According to rSCAN, Cs4Ge2Cl4IBr3 (Amm2) (remark: doubtful) has an extinction coefficient at 193 nm of 0.638. According to r2SCAN meta-GGA, IrBO$_3$ (No. 167) (remark: doubtful: two programs disagree under PBEsol) has an extinction coefficient at 193 nm of 0.944. At the DFT (PBEsol) level, Sr$_2$ZrO$_2$Te$_2$ (No. 139) shows an extinction coefficient at 193 nm of 2.095. At the DFT (PBEsol) level, potassium metaniobate (No. 221) (uniaxially strained by +1% along [001], zero transverse strain) (remark: doubtful: two programs disagree under PBEsol) shows an extinction coefficient at 193 nm of 0.584. At the HSE06 hybrid DFT level, Hf$_2$ZrSiO$_8$ (No. 111) (remark: doubtful: two programs disagree under PBEsol) shows an extinction coefficient at 193 nm of 0.060. At the DFT (PBEsol) level, B20 iron monosilicide (-4.5% biaxial strain parallel to (110)) shows an extinction coefficient at 193 nm of 2.408. According to DFT (PBEsol), trirutile zinc tantalate (remark: doubtful: two programs disagree under PBEsol) has an extinction coefficient at 193 nm of 1.275.